Calculated properties

Within HSEsol, orthorhombic CsBaPS4 (space group Pnma) is found to have a magnetic moment of 0.0 μB per atom. Within DFT (PBE), monoclinic Li2CoGeO4 (space group Pc) is found to have a magnetic moment of 0.0 μB per atom. Within r2SCAN meta-GGA, CuCo2VS4 (space group Cmm2) is found to have a magnetic moment of 0.0 μB per atom. IrSeI (space group Pnma) was studied in rev-vdW-DF2, where its magnetic moment equals 0.0 μB per atom. monoclinic Cs2CoFeO6 (space group P21/m) was studied in r2SCAN+U (remark: the magnetic order is undecided), where its magnetic moment equals 0.5 μB per atom. Within r2SCAN+rVV10, hexagonal Li7N2Br (space group P-6m2) is found to have a magnetic moment of 0.0 μB per atom. Within r2SCAN+rVV10, trigonal PbCr2O8 (space group P-3m1) is found to have a magnetic moment of 0.0 μB per atom. Within r2SCAN meta-GGA, triclinic Li2MnFe2O5 (space group P1) is found to have a magnetic moment of 0.0 μB per atom. CaV2O5 (space group Cmcm) was studied in r2SCAN+rVV10, where its magnetic moment equals 0.0 μB per atom. rhombohedral Ba3Cd2Sb2Te2 (space group R-3m) was studied in r2SCAN+rVV10, where its magnetic moment equals 0.0 μB per atom. monoclinic Tb2Ir2CuBe (space group C2/m) was studied in r2SCAN meta-GGA (remark: 4f moments left out), where its magnetic moment equals 0.0 μB per atom. Within r2SCAN+rVV10, trigonal Rb2TiF6 (space group P-3m1) is found to have a magnetic moment of 0.0 μB per atom. Within r2SCAN meta-GGA, cubic Ba2AgSbO6 (space group Fm-3m) (remark: the magnetic order is undecided) is found to have a magnetic moment of 0.0 μB per atom. Within DFT (PBE), monoclinic Ba2Lu3F13 (space group Cm) is found to have a magnetic moment of 0.0 μB per atom. Within r2SCAN meta-GGA, monoclinic Hf5Rh2Au4Sn6 (space group Cm) is found to have a magnetic moment of 0.0 μB per atom. orthorhombic Ca2FeP2 (space group Ibam) was studied in DFT (PBE), where its magnetic moment equals 0.0 μB per atom.